Calculated properties

triclinic CaGe<sub>2</sub>O<sub>5</sub> (+3% biaxial strain parallel to (010)) was studied in r2SCAN, where its theoretical lowest direct band-gap energy E<sub>dir</sub> equals 2.869 eV.